{"compound": "cubic Sc2O3", "space_group": "Ia-3", "system": "complex formed by a vacancy on the O sublattice and a N-for-O substitution, charge +1, atom: Sc with 1 N at 1.99 Å and 4 O at 2.02 to 2.14 Å, 2.0 Å from the defect", "method": "HSE06 ΔSCF on r²SCAN geometries", "remark": "such values missed their lab check, which had only other elements", "core-level Sc 2p binding-energy shift (relative to the same site in the perfect crystal) [eV]": -0.91, "core-level Sc 2p binding-energy shift (relative to the mean over Sc's sites in the perfect crystal) [eV]": -0.94}